Formula  Case  Theory  Remark  Ionic polarization from formal charges [μC/cm²]
Ti-site co-substituted CaTiO3 perovskite (1 Y + 1 Ta, 8-f.u. cell)  lowest-energy configuration found, zero stress, space group P1, pseudocubic axes with a ≤ b ≤ c  r2SCAN+rVV10  not checked against measurements; the cell is polar, so this may be a frozen ferroelectric's response; includes local shifts around the defects  5.7
SrTiO3 perovskite  (111) film at +0.5% biaxial strain, space group Cc, pseudocubic axes a ≤ b ≤ c  LDA  not checked against measurements; functionals disagree on how polar it is; the cell is polar, so this may be a frozen ferroelectric's response; omits the quantum motion that keeps real SrTiO3 non-polar  4.5